## gas-phase dissociative attachment (e + RuH₂(PF₃)₄ → PF₃⁻ + RuH₂(PF₃)₃)
ωB97M-V//ωB97X-D3(BJ) results
remark: not checked against measurements
reaction threshold energy from thermochemistry at 0 K: 2.25 eV

## gas-phase negative ion formation via e⁻ + ScH₂(OH) → ScH(OH)⁻ + H
r2SCAN-D4//ωB97X-D3(BJ) results
remark: not checked against measurements
reaction threshold energy from thermochemistry at 0 K: 2.28 eV